Crystal	System	Functional	Remark	Result
α-cristobalite SiO2(101) at a hydroxyl coverage of 4.9 nm⁻² (one OH per silanol Si)	reaction O-H* + GeCl4 + H2O → O-GeCl3* + HCl + H2O (first ligand exchange), 1.63 nm² supercell	r²SCAN+rVV10	-	outward dipole moment change Δμ per cell after the reaction step, relative to the surface before it, excluding any gas-phase product 0.15 e Å
iodine-passivated Si(100)-2×1 surface with one iodine atom on each dimer atom	etch step (*Si)2(*SiI)SiI + HF(g) → (*Si)2SiIF + *SiHI (HF breaking the Si-Si dimer bond), 1.18 nm² surface cell	r²SCAN+rVV10	includes the strain of a crowded layer	μ⊥(TS) − μ⊥(initial surface) per cell, positive toward the vacuum -0.03 e Å; Hirshfeld charge of the reacting F in the TS -0.14 e; Hirshfeld charge of the reacting H in the TS 0.02 e; shift in the cell's outward dipole moment in the adsorbed-product state, referenced to the surface before the step -0.01 e Å
β-Si3N4(0001) with 6.0 F and 6.0 NH per nm²	etch step (*N)SiF3 + HF(g) → *NH + SiF4(g) (HF breaking the last Si-N back bond; once the site has reacted with 2 HF), 1.50 nm² cell	r²SCAN+rVV10	-	change in outward dipole moment per cell after the reaction step and removal of any gaseous product, relative to the surface before the step 0.25 e Å